RbCO₂N₅ in Cc, No. 9 / GW (G₀W₀@r²SCAN) / calculated minimum direct band gap: 6.46 eV / VBM quasiparticle weight Z: 0.78 / Z(CBM): 0.79 / calculated band gap with SOC: 6.45 eV / calculated spin-orbit-corrected direct band-gap energy: 6.46 eV
YRhSbO in P4/nmm, No. 129 / r²SCAN / avg. Bader vol. (Y): 14.1 Å³ / avg. Bader vol. (Rh): 19.4 Å³ / avg. Bader vol. (Sb): 26.3 Å³ / avg. Bader vol. (O): 13.4 Å³